{"formula": "subsurface oxygen occupying an interstitial position in Ru(10-10)", "case": "O coverage 14.4 atoms/nm² (10 per cell), most weakly bound atom at its most stable site 2.15–4.3 Å below the surface, the rest staying adsorbed", "xc": "rev-vdW-DF2", "height h of O above the top atoms of the bare surface [Å]": -2.93, "O–Ru NN distance [Å]": 1.91, "distance from O to its nearest O neighbor in the adlayer [Å]": 4.88, "QTAIM charge of O [e]": -0.92}